Calculations on Ti-N scission by H2SO4 at an oxidized Ti nitride surface (aqueous, cluster model Ti(OH)3-NHTi(OH)3) (route starting with metal binding of the new group, in 1 M pre-associated etchant with 3 extra explicit solvent waters) with ωB97M-V/SMD//B3LYP-D4 (remark: this method missed its lab check; the change with temperature is unreliable; the metal has fewer neighbors than in many solids, so may react far more easily than its film; the metal may hold too few waters; ωB97M-V's barriers on metals are below measured ones; forms with a further bridge, which can be much lower, were left out) yield a ΔG‡(80 °C, largest rise from reactants or any earlier minimum) of 28.7 kJ/mol, a log10 of the pseudo-first-order Eyring rate constant per bond in s⁻¹ at 80 °C and 1 mol/L preassociated etchant of 8.6, a ΔG‡(160 °C, largest rise from reactants or any earlier minimum) of 27.6 kJ/mol and a log10 of the pseudo-first-order Eyring rate constant per bond in s⁻¹ at 160 °C and 1 mol/L preassociated etchant of 9.6.